{"formula": "Zn5Ir6Si", "sg": "Immm, #71", "xc": "r2SCAN meta-GGA", "formation energy [eV/atom]": -0.34}
{"formula": "Y2CoMnO6", "sg": "P21/c", "xc": "r2SCAN meta-GGA", "formation energy [eV/atom]": -2.86}
{"formula": "InSiSe3", "sg": "P-31m, #162", "xc": "r2SCAN meta-GGA", "formation energy [eV/atom]": -0.62}
{"formula": "AlLa2Te", "sg": "Cmcm, #63", "xc": "r2SCAN meta-GGA", "formation energy [eV/atom]": -1.13}
{"formula": "Cu2ZnGeTe4", "sg": "I-4", "xc": "HSE06 hybrid DFT", "formation energy [eV/atom]": -0.31}
{"formula": "Al3Y6O", "sg": "Cmc21, #36", "xc": "r2SCAN meta-GGA", "formation energy [eV/atom]": -0.86}
{"formula": "Ga3In2P3Te3", "sg": "Cm, #8", "xc": "HSE06 hybrid DFT", "formation energy [eV/atom]": -0.37}
{"formula": "CdAl4As4Se", "sg": "R3m", "xc": "HSE06 hybrid DFT", "formation energy [eV/atom]": -0.63}
{"formula": "Au", "sg": "Fm-3m", "xc": "DFT (PBEsol)", "formation energy [eV/atom]": 0.00}
{"formula": "tricalcium aluminate", "sg": "P21, #4", "lab value": "Ca3Al2O6 (Pa-3): formation enthalpy -3.3805 eV/atom (298.15 K)", "xc": "r2SCAN meta-GGA", "formation energy [eV/atom]": -3.21}
{"formula": "Nd3Sb2Se", "sg": "Immm, #71", "xc": "r2SCAN+rVV10", "formation energy [eV/atom]": -1.69}
{"formula": "Zr2RhAu5", "sg": "P4mm", "case": "no spin", "xc": "r2SCAN meta-GGA", "formation energy [eV/atom]": -0.53}
{"formula": "PdRb2Se2", "sg": "Immm, #71", "xc": "r2SCAN+rVV10", "formation energy [eV/atom]": -1.05}
{"formula": "cubic perovskite potassium zinc fluoride", "xc": "r2SCAN meta-GGA", "formation energy [eV/atom]": -2.84}
{"formula": "Mn3As", "sg": "Cmcm, #63", "xc": "r2SCAN meta-GGA", "formation energy [eV/atom]": -0.28}
{"formula": "FeSb3O6", "sg": "Cmc21, #36", "xc": "r2SCAN+U", "formation energy [eV/atom]": -1.38}
{"formula": "Ti16C", "sg": "P-3m1, #164", "case": "no spin", "xc": "r2SCAN meta-GGA", "formation energy [eV/atom]": -0.10}
{"formula": "Zr2(CN2)N2", "sg": "P-3m1", "xc": "r2SCAN+rVV10", "formation energy [eV/atom]": -1.33}
{"formula": "Lu6In5TiO18", "sg": "Cm", "xc": "r2SCANh", "formation energy [eV/atom]": -2.94}
{"formula": "In15MnTe8S16", "sg": "Cm, #8", "xc": "HSEsol", "formation energy [eV/atom]": -0.57}
{"formula": "monoclinic hafnium oxide", "lab value": "formation enthalpy -1144.7 kJ/mol (monoclinic, 298 K)", "xc": "r2SCAN meta-GGA", "formation energy [eV/atom]": -3.80}
{"formula": "InMg2SbN4", "sg": "Pmn21, #31", "xc": "r2SCAN+rVV10", "formation energy [eV/atom]": -0.50}
{"formula": "AlNaTe2", "sg": "I-42d, #122", "xc": "r2SCAN meta-GGA", "formation energy [eV/atom]": -0.84}
{"formula": "NiZn7Hg8O16", "sg": "C2/m, #12", "xc": "r2SCANh", "formation energy [eV/atom]": -0.95}
{"formula": "AlCa2O3Cl", "sg": "P4/nmm, #129", "xc": "HSE06 hybrid DFT", "formation energy [eV/atom]": -3.00}
{"formula": "HfTe4", "sg": "P21/m, #11", "xc": "HSE06 hybrid DFT", "formation energy [eV/atom]": -0.62}
{"formula": "Y2MnSbO7", "sg": "C2/m", "xc": "r2SCAN meta-GGA", "formation energy [eV/atom]": -2.81}
{"formula": "FeCu16Ca15O32", "sg": "I4/mmm, #139", "xc": "r2SCAN+U", "formation energy [eV/atom]": -1.97}
{"formula": "Ca3SbBr3", "sg": "Pm-3m", "xc": "r2SCAN+rVV10", "formation energy [eV/atom]": -1.94}
{"formula": "SnGa2MgAs4", "sg": "I-42m, #121", "xc": "r2SCAN meta-GGA", "formation energy [eV/atom]": -0.41}
{"formula": "InPtLi", "sg": "P-6m2, #187", "xc": "r2SCAN meta-GGA", "formation energy [eV/atom]": -0.59}
{"formula": "Mg6MnO8", "sg": "Fm-3m", "xc": "r2SCAN meta-GGA", "formation energy [eV/atom]": -2.82}